r2SCAN run on γ-Ag₃SI finished: net magnetization = 0.00 μ_B/atom
HSE06 run on orthorhombic ZnGeF₆ [No. 43] finished: net magnetization = 0.00 μ_B/atom
r²SCAN+rVV10 run on tetragonal BeCdSr₂Te₄ [No. 121] finished: net magnetization = 0.00 μ_B/atom
r2SCAN run on tetragonal Rh₆Gd₂B [No. 123] finished: net magnetization = 1.56 μ_B/atom